Computed values

With PBEsol (partly with r²SCAN force constants) + T-matrix and Boltzmann transport, we obtain for the C_Ge defect in zinc-blende GeSi (ordered cell, neutral defect density 1e20 cm⁻³) (remark: the same calculation in r2SCAN missed its lab check; the real, disordered material conducts heat much less well) a lattice thermal conductivity at 300 K (with only the defect's mass change) of 74.9 W/(m K) and a lattice thermal conductivity at 300 K (with only the defect's force-constant change) of 78.1 W/(m K).

With r²SCAN + T-matrix and Boltzmann transport, we obtain for the Si_Sn defect in cassiterite (tin dioxide) (neutral defects, 1 × 10²⁰ cm⁻³, directionally averaged) (remark: this method missed its lab check) a lattice thermal conductivity at 300 K (with only the defect's mass change) of 40.7 W/(m K) and a lattice thermal conductivity at 300 K (with only the defect's force-constant change) of 40.1 W/(m K).

Calculations on the B_N defect in beta-silicon nitride (threefold-axis N site (2c), charge state 0, off-site B configuration, isotropic average) with r²SCAN + T-matrix and Boltzmann transport (remark: this method missed its lab check; this method makes the pure crystal's conductivity far too high) yield a lattice thermal conductivity at 300 K (1e17 defects/cm³) of 205 W/(m K), a lattice thermal conductivity at 300 K (1e18 defects/cm³) of 203 W/(m K), a lattice thermal conductivity at 300 K (1e19 defects/cm³) of 190 W/(m K), a lattice thermal conductivity at 300 K (1e20 defects/cm³) of 133 W/(m K) and a lattice thermal conductivity at 300 K (1e21 defects/cm³) of 64.3 W/(m K).

Calculations on the Mg_C defect in 4H-silicon carbide (4H phase, quasicubic C site, +2 charge state, spin moment 2 μB, Mg displaced from the lattice site, without scattering by free carriers, defect density 1e20 cm⁻³, direction-averaged) with PBEsol (partly with r²SCAN force constants) + T-matrix and Boltzmann transport (remark: the same calculation in r2SCAN missed its lab check on dopants that give free carriers; the defect's scattering is probably a little low; leaves out scattering by the defect's spin or reorientation; may not be converged in the phonon mesh; from a small supercell, whose images affect the defect strongly) yield a lattice thermal conductivity at 300 K (with only the defect's force-constant change) of 140 W/(m K).

With r²SCAN + T-matrix and Boltzmann transport, we obtain for Li on In's site in zinc-blende InAs [F-43m] (charge -2, no free-carrier scattering, 1e20 defects/cm³) (remark: this method missed its lab check on dopants that give free carriers; the defect's scattering is probably a little low; the change in the bonds probably reaches beyond the atoms calculated; the host's gap nearly or wholly closes in this functional) a lattice thermal conductivity at 300 K (with only the defect's force-constant change) of 13.0 W/(m K).

With PBEsol (partly with r²SCAN force constants) + T-matrix and Boltzmann transport, we obtain for the O_N defect in wurtzite indium nitride (charge state +1, free-carrier scattering neglected, directionally averaged) (remark: the same calculation in r2SCAN missed its lab check on dopants that give free carriers; the defect's scattering is probably a little low; the host's gap nearly or wholly closes in this functional) a lattice thermal conductivity at 300 K (1e17 defects/cm³) of 112 W/(m K), a lattice thermal conductivity at 300 K (1e18 defects/cm³) of 112 W/(m K), a lattice thermal conductivity at 300 K (1e19 defects/cm³) of 110 W/(m K), a lattice thermal conductivity at 300 K (1e20 defects/cm³) of 93.4 W/(m K) and a lattice thermal conductivity at 300 K (1e21 defects/cm³) of 51.3 W/(m K).

Calculations on the Ta_Al defect in 2H-aluminum nitride (q = +2, defect density 1×10²⁰ cm⁻³, without phonon-carrier scattering, orientational average) with PBEsol (partly with r²SCAN force constants) + T-matrix and Boltzmann transport (remark: the same calculation in r2SCAN missed its lab check on dopants that give free carriers; the defect's scattering is probably a little low) yield a lattice thermal conductivity at 300 K (free paths limited by boundaries to 20 nm) of 26.2 W/(m K), a lattice thermal conductivity at 300 K (free paths limited by boundaries to 100 nm) of 49.4 W/(m K) and a lattice thermal conductivity at 300 K (free paths limited by boundaries to 1000 nm) of 69.0 W/(m K).

Calculations on the Ti_Si defect in silicon-I (uncharged defects, concentration 1×10^20 cm^-3) with HSE06 (partly with r²SCAN force constants) + T-matrix and Boltzmann transport (remark: the same calculation in r2SCAN missed its lab check; from a small supercell, whose images affect the defect strongly) yield a lattice thermal conductivity at 300 K (free paths limited by boundaries to 20 nm) of 12.7 W/(m K), a lattice thermal conductivity at 300 K (free paths limited by boundaries to 100 nm) of 23.8 W/(m K) and a lattice thermal conductivity at 300 K (free paths limited by boundaries to 1000 nm) of 37.8 W/(m K).

Calculations on zinc-blende gallium arsenide with HSE06 (partly with r²SCAN force constants) + Boltzmann transport (3- and 4-phonon scattering) (remark: only informally compared with measurements) yield a lattice thermal conductivity at 300 K (isotopically pure) of 47.4 W/(m K).

Calculations on the As_i defect in MgO (magnesium oxide) [Fm-3m, #225] (charge state +3, free-carrier scattering neglected) with PBEsol (partly with r²SCAN force constants) + T-matrix and Boltzmann transport (remark: the same calculation in r2SCAN missed its lab check on dopants that give free carriers; the defect's scattering is probably a little low) yield a lattice thermal conductivity at 300 K (1e17 defects/cm³) of 54.2 W/(m K), a lattice thermal conductivity at 300 K (1e18 defects/cm³) of 53.6 W/(m K), a lattice thermal conductivity at 300 K (1e19 defects/cm³) of 48.5 W/(m K), a lattice thermal conductivity at 300 K (1e20 defects/cm³) of 28.7 W/(m K) and a lattice thermal conductivity at 300 K (1e21 defects/cm³) of 10.4 W/(m K).

With r²SCAN + T-matrix and Boltzmann transport, we obtain for the Sn_Al defect in AlSb (aluminum antimonide) [F-43m, #216] (defects of charge +1 at 1 × 10²⁰ cm⁻³, no scattering by free electrons or holes) (remark: this method missed its lab check on dopants that give free carriers; the defect's scattering is probably a little low) a lattice thermal conductivity at 300 K (free paths limited by boundaries to 20 nm) of 5.00 W/(m K), a lattice thermal conductivity at 300 K (free paths limited by boundaries to 100 nm) of 11.2 W/(m K) and a lattice thermal conductivity at 300 K (free paths limited by boundaries to 1000 nm) of 20.9 W/(m K).

With r²SCAN + T-matrix and Boltzmann transport, we obtain for Au on Al's site in alpha-Al2O3 [R-3c] (charge -2, Au relaxed off the site, no free-carrier scattering, 1e20 defects/cm³, averaged over directions) (remark: this method missed its lab check on dopants that give free carriers; the defect's scattering is probably a little low) a lattice thermal conductivity at 300 K (with only the defect's force-constant change) of 28.9 W/(m K).

With HSE06 (partly with r²SCAN force constants) + T-matrix and Boltzmann transport, we obtain for Na on Ga's site in wurtzite GaN [P63mc] (charge -2, no free-carrier scattering, averaged over directions) (remark: the same calculation in r2SCAN missed its lab check on dopants that give free carriers; the defect's scattering is probably a little low) a lattice thermal conductivity at 300 K (1e17 defects/cm³) of 238 W/(m K), a lattice thermal conductivity at 300 K (1e18 defects/cm³) of 236 W/(m K), a lattice thermal conductivity at 300 K (1e19 defects/cm³) of 217 W/(m K), a lattice thermal conductivity at 300 K (1e20 defects/cm³) of 135 W/(m K) and a lattice thermal conductivity at 300 K (1e21 defects/cm³) of 47.7 W/(m K).

Calculations on the Na_Ga defect in ZnInGaO4 (indium gallium zinc oxide) [R3m, #160] (orientationally averaged, ordered configuration, -2 charge state, without scattering by free carriers) with r²SCAN + T-matrix and Boltzmann transport (remark: this method missed its lab check on dopants that give free carriers; the defect's scattering is probably a little low; the real, disordered material conducts heat much less well) yield a lattice thermal conductivity at 300 K (1e17 defects/cm³) of 24.8 W/(m K), a lattice thermal conductivity at 300 K (1e18 defects/cm³) of 24.7 W/(m K), a lattice thermal conductivity at 300 K (1e19 defects/cm³) of 24.3 W/(m K), a lattice thermal conductivity at 300 K (1e20 defects/cm³) of 21.2 W/(m K) and a lattice thermal conductivity at 300 K (1e21 defects/cm³) of 13.0 W/(m K).

Calculations on the Al_B defect in c-boron phosphide (uncharged defects, concentration 1×10^20 cm^-3) with PBEsol (partly with r²SCAN force constants) + T-matrix and Boltzmann transport (remark: the same calculation in r2SCAN missed its lab check) yield a lattice thermal conductivity at 300 K (with only the defect's mass change) of 375 W/(m K) and a lattice thermal conductivity at 300 K (with only the defect's force-constant change) of 256 W/(m K).

Calculations on the Mg_Hf defect in monoclinic hafnia [P2_1/c, #14] (q = -2, defect density 1×10²⁰ cm⁻³, without phonon-carrier scattering, orientational average) with HSE06 (partly with r²SCAN force constants) + T-matrix and Boltzmann transport (remark: the same calculation in r2SCAN missed its lab check on dopants that give free carriers; the defect's scattering is probably a little low; the host's anharmonic force constants fit less well than usual) yield a lattice thermal conductivity at 300 K (free paths limited by boundaries to 20 nm) of 4.75 W/(m K), a lattice thermal conductivity at 300 K (free paths limited by boundaries to 100 nm) of 7.08 W/(m K) and a lattice thermal conductivity at 300 K (free paths limited by boundaries to 1000 nm) of 9.73 W/(m K).

Calculations on the Pd_In defect in bixbyite indium(III) oxide (In(S6) site, q = +1, without phonon-carrier scattering, n_def = 1e20 cm⁻³) with PBEsol (partly with r²SCAN force constants) + T-matrix and Boltzmann transport (remark: the same calculation in r2SCAN missed its lab check on dopants that give free carriers; the defect's scattering is probably a little low) yield a lattice thermal conductivity at 300 K (free paths limited by boundaries to 20 nm) of 3.45 W/(m K), a lattice thermal conductivity at 300 K (free paths limited by boundaries to 100 nm) of 5.76 W/(m K) and a lattice thermal conductivity at 300 K (free paths limited by boundaries to 1000 nm) of 9.68 W/(m K).

Calculations on Cr on B's site in BN [F-43m] (charge +1, 2 unpaired electrons, no free-carrier scattering, 1e20 defects/cm³) with r²SCAN + T-matrix and Boltzmann transport (remark: this method missed its lab check on dopants that give free carriers; the defect's scattering is probably a little low; leaves out scattering by the defect's spin or reorientation) yield a lattice thermal conductivity at 300 K (with only the defect's force-constant change) of 430 W/(m K).

With HSE06 (partly with r²SCAN force constants) + T-matrix and Boltzmann transport, we obtain for the C_Al defect in zinc-blende aluminum arsenide (charge 0, 1 unpaired e⁻, defect conc. 1E20/cm³) (remark: the same calculation in r2SCAN missed its lab check; leaves out scattering by the defect's spin or reorientation; the change in the bonds probably reaches beyond the atoms calculated; from a small supercell, whose images affect the defect strongly) a lattice thermal conductivity at 300 K (free paths limited by boundaries to 20 nm) of 7.74 W/(m K), a lattice thermal conductivity at 300 K (free paths limited by boundaries to 100 nm) of 18.2 W/(m K) and a lattice thermal conductivity at 300 K (free paths limited by boundaries to 1000 nm) of 36.8 W/(m K).

Calculations on the N_i defect in zinc-blende boron arsenide (charge state -1, free-carrier scattering neglected) with PBEsol (partly with r²SCAN force constants) + T-matrix and Boltzmann transport (remark: the same calculation in r2SCAN missed its lab check on dopants that give free carriers; from a small supercell, whose images affect the defect strongly; rough, as an atom is too loosely held to be harmonic; rough, as it relaxed to another structure than r2SCAN's; that move may be an artifact of one k-point; rough, as its distortion may be an artifact of one k-point) yield a lattice thermal conductivity at 300 K (1e17 defects/cm³) of 1240 W/(m K), a lattice thermal conductivity at 300 K (1e18 defects/cm³) of 1130 W/(m K), a lattice thermal conductivity at 300 K (1e19 defects/cm³) of 637 W/(m K), a lattice thermal conductivity at 300 K (1e20 defects/cm³) of 189 W/(m K) and a lattice thermal conductivity at 300 K (1e21 defects/cm³) of 69.1 W/(m K).

Calculations on the F_P defect in zinc-blende gallium phosphide [F-43m, #216] (zero net charge, vacancy-interstitial-type complex with fluorine off-center, concentration 1x10^20 cm^-3) with r²SCAN + T-matrix and Boltzmann transport (remark: this method missed its lab check) yield a lattice thermal conductivity at 300 K (free paths limited by boundaries to 20 nm) of 5.43 W/(m K), a lattice thermal conductivity at 300 K (free paths limited by boundaries to 100 nm) of 10.0 W/(m K) and a lattice thermal conductivity at 300 K (free paths limited by boundaries to 1000 nm) of 17.5 W/(m K).

With HSE06 (partly with r²SCAN force constants) + T-matrix and Boltzmann transport, we obtain for the Sn_P defect in zinc-blende aluminum phosphide (defects of charge -1 at 1 × 10²⁰ cm⁻³, no scattering by free electrons or holes) (remark: the same calculation in r2SCAN missed its lab check on dopants that give free carriers; the defect's scattering is probably a little low) a lattice thermal conductivity at 300 K (free paths limited by boundaries to 20 nm) of 10.4 W/(m K), a lattice thermal conductivity at 300 K (free paths limited by boundaries to 100 nm) of 19.6 W/(m K) and a lattice thermal conductivity at 300 K (free paths limited by boundaries to 1000 nm) of 29.9 W/(m K).

Calculations on interstitial W in C [Fd-3m] (neutral, 1e20 defects/cm³) with PBEsol (partly with r²SCAN force constants) + T-matrix and Boltzmann transport (remark: the same calculation in r2SCAN missed its lab check; from a small supercell, whose images affect the defect strongly) yield a lattice thermal conductivity at 300 K (with only the defect's force-constant change, as if it had no mass) of 737 W/(m K).

With HSE06 (partly with r²SCAN force constants) + T-matrix and Boltzmann transport, we obtain for the Be_Ge defect in diamond-cubic germanium (charge state -2, free-carrier scattering neglected) (remark: the same calculation in r2SCAN missed its lab check on dopants that give free carriers; from a small supercell, whose images affect the defect strongly) a lattice thermal conductivity at 300 K (1e17 defects/cm³) of 66.5 W/(m K), a lattice thermal conductivity at 300 K (1e18 defects/cm³) of 66.2 W/(m K), a lattice thermal conductivity at 300 K (1e19 defects/cm³) of 64.2 W/(m K), a lattice thermal conductivity at 300 K (1e20 defects/cm³) of 51.6 W/(m K) and a lattice thermal conductivity at 300 K (1e21 defects/cm³) of 25.8 W/(m K).